{"formula": "one Re atom on free-standing graphene with a divacancy whose 4 rim atoms are each terminated by one H", "xc": "RPBE on r2SCAN+rVV10 geometries", "remark": "the same calculation in r2SCAN+rVV10 missed its lab check; a lower state that displaces an atom of the sheet isn't counted", "energy at the most stable site relative to an adatom on the pristine sheet [eV]": -2.63}
{"formula": "single Re atom on free-standing monolayer 1H-MoS2 with a V_MoS6 vacancy complex (one Mo and its six S neighbours missing)", "xc": "rev-vdW-DF2 on r2SCAN+rVV10 geometries", "remark": "the same calculation in r2SCAN+rVV10 missed its lab check; includes a lasting relaxation of the sheet; the empty opening is metastable; a lower state that displaces an atom of the sheet isn't counted", "energy at the most stable site relative to an adatom on the pristine sheet [eV]": -6.35}
{"formula": "single Re adatom on a free-standing h-BN monolayer containing a divacancy", "xc": "rev-vdW-DF2 on r2SCAN+rVV10 geometries", "remark": "the same calculation in r2SCAN+rVV10 missed its lab check", "energy at the most stable site relative to an adatom on the pristine sheet [eV]": -8.52, "saddle-point energy for permeation through the sheet, relative to an adatom on the pristine sheet [eV]": -7.38}